Computed values

[LDA] MgZnSe2 (P63mc), +1.2% biaxial strain in the (0001) plane: volume = 24 Å³ per atom